Calculated properties

formula	symmetry	system	functional	remark	result
AlLiRb₂F₆	P3̄m1	-3% equibiaxial strain in (112̄0)	HSE06 hybrid DFT	-	strain normal to the (11-20) plane 1.521 %
RbCl₂F	P4/mmm	+1% uniaxial deformation along [100]	DFT (PBEsol)	-	lowest optical phonon at the zone centre (negative if imaginary) 48.46 cm⁻¹
platinum monoboride	P6₃/mmc	-	HSE06 hybrid DFT	-	lowest optical phonon at the zone centre (negative if imaginary) 99.87 cm⁻¹
WCs₂O₂S₂	C2/c	-2.25% equibiaxial strain in (001)	HSE06 hybrid DFT	-	calculated band gap 3.62 eV
niobium nitride	Cm	lattice parameters set to WN values	revTPSS	-	density of states within about 0.2 eV of the Fermi level 0.283 states/eV per atom; mean Fermi velocity 3.337 10⁵ m/s
ZnCu₅Se	P4/mmm	-	TM	-	volume 13.3 Å³/atom
Ga₃Al₄P₆Bi	R3m	-	PET-MAD-S 1.6 (machine-learned potential)	-	elastic constant C44 36.52 GPa; Poisson's ratio (Hill average) 0.266; longitudinal speed of sound in a polycrystal 5.712 km/s; transverse speed of sound in a polycrystal 3.224 km/s; elastic Debye temperature 382.3 K
Cu₂Ba	P6/mmm	-	HSE06 hybrid DFT	-	lowest optical phonon at the zone centre (negative if imaginary) 97.09 cm⁻¹
rubidium hafnium chloride	P3̄m1	lattice parameters set to Rb₂TiCl₆ values	CAM-B3LYP	-	calculated smallest direct gap 8.479 eV
GaB3N4	Cm	-	HSE06 hybrid DFT	-	calculated band gap 5.60 eV
Mg₂BaSb₂	I4/mmm	lattice parameters set to BaMg₂Bi₂ values	sX-LDA	-	calculated band gap 0.65 eV
Sn2Zn2Se3Te	Cm	-	PET-OMAD-S (machine-learned potential)	-	energy of formation -0.40 eV/atom
In₃NiPd	P3m1	-	TM	-	density of states within about 0.2 eV of the Fermi level 0.314 states/eV per atom
SnCo₂Sc	Fm3̄m	+3% equibiaxial strain in (001)	HSE06 hybrid DFT	doubtful; without LO-TO splitting	top optical phonon 259 cm-1
Al₄Zn₃Ba	P4/mmm	lattice parameters set to CaZn₃Al₄ values	HSEsol	-	calculated band gap 0.00 eV
La₂CaSbN	P4/mmm	-	DFT-LDA	-	density of states within about 0.2 eV of the Fermi level 0.670 states/eV per atom
Pd₃Na₂O₄	Immm	+1% uniaxial deformation along [001]	HSE06 hybrid DFT	without LO-TO splitting	top optical phonon 614 cm-1
NaK₃SiCN₄	Cm	-	DFT-LDA	-	calculated band gap 0.99 eV
Al₃Cu	Pm3̄m	-	DFT (PBEsol)	-	electron-phonon coupling constant λ 0.450; electrons' mean free path at 300 K 12.88 nm
ZnGa2SeSTe2	P1	-	DFT-LDA	-	energy of formation -0.53 eV/atom
MgZnTe2	Pmc21	-1.2% biaxial strain in the (100) plane	OFR2	-	energy relative to the unstrained cell 1.270 meV/atom; mean in-plane stress, positive in tension -0.905 GPa
bromine monochloride	Cmcm	-	PBEsol+D4	doubtful: it relaxed to a cell whose proportions differ from the given one's by over 8%	volume 27.4 Å³/atom
ScLa₃S₄	Cmmm	-	PET-OMAD-S (machine-learned potential)	without LO-TO splitting	top optical phonon 298 cm-1
Mo₂VSiC₄	P3m1	-	r2SCAN meta-GGA	-	volume 11.8 Å³/atom